Within HSE, O-site S neighboring Ga-site Zn in beta-gallium sesquioxide (C2/m, monoclinic) (charge 0, spin 1/2, on the Ga site with 4 O at a mean 1.84 Å and the O site with 3 Ga at a mean 1.91 Å, about Cs symmetry, nucleus: S with 1 Zn at 2.31 Å and 2 Ga at 2.31 to 2.32 Å, part of the defect and with the most spin) (remark: this charge is never the stable one) is found to have a CQ(³³S) of -38.2 MHz, a nuclear quadrupole coupling asymmetry η of 0.02, a net spin within the atom's Voronoi cell of 0.728 electrons, a net s-electron spin within the atom's projector augmented-wave sphere of 0.015 electrons, a Np↑ − Np↓ in the atom's PAW sphere of 0.463 electrons and an integrated d spin density inside the atomic PAW sphere of 0.001 electrons. Hf-site Ba neighboring O-site S in monoclinic hafnium(IV) oxide (charge -1, spin 1/2, on the O site with 3 Hf at a mean 2.08 Å, about C1 symmetry, nucleus: S with 2 O at 2.31 to 2.54 Å, 3 Hf at 2.45 to 2.71 Å and 1 Ba at 2.97 Å, part of the defect and with the most spin) was studied in r²SCAN on HSE06 geometries (remark: this charge is never the stable one), where its CQ(³³S) equals -28.2 MHz and its net spin within the atom's Voronoi cell equals 0.550 electrons. Within DD-PBE0 on HSE06 geometries, Al-site Ge neighboring N-site S in 2H-aluminium nitride (charge -1, spin 1/2, about Cs symmetry, nucleus: S with 3 Al at 2.18 to 2.20 Å and 1 Ge at 2.52 Å, part of the defect, 2.52 Å from the atom with the most spin) (remark: the sign means little, as η is near 1) is found to have a CQ(³³S) of 1.11 MHz. Within DD-PBE0 on HSE06 geometries, Si-site Ge neighboring O-site S in α-quartz silicon(IV) oxide (charge -1, spin 1/2, about C1 symmetry, nucleus: S with 1 Si at 2.03 Å and 1 Ge at 2.39 Å, part of the defect, 2.39 Å from the atom with the most spin) (remark: a lower, rearranged state exists) is found to have a CQ(³³S) of 20.4 MHz and a net spin within the atom's Voronoi cell of 0.307 electrons. Si-site S in zinc-blende SiGe (an ordered alloy, charge +1, spin 1/2, about Td symmetry, nucleus: S with 4 Ge at 2.51 Å, part of the defect, 2.51 Å from the atom with the most spin) was studied in HSE, where its CQ(³³S) equals 0.00 MHz, its net spin within the atom's Voronoi cell equals 0.045 electrons, its net s-electron spin within the atom's projector augmented-wave sphere equals 0.066 electrons, its Np↑ − Np↓ in the atom's PAW sphere equals -0.025 electrons and its integrated d spin density inside the atomic PAW sphere equals 0.001 electrons. Within DD-PBE0 on HSE06 geometries, O-site S in hafnium zirconate (Pc, monoclinic) (polar orthorhombic phase, Hf and Zr in alternate (001) planes, charge -1, spin 1/2, on the O site with 1 Hf and 2 Zr at a mean 2.11 Å, about C1 symmetry, nucleus: S with 2 Zr at 2.37 to 2.41 Å, 2 Hf at 2.47 to 3.00 Å and 2 O at 2.62 to 2.72 Å, part of the defect, 2.37 Å from the atom with the most spin) is found to have a CQ(³³S) of -7.42 MHz and a net spin within the atom's Voronoi cell of 0.012 electrons.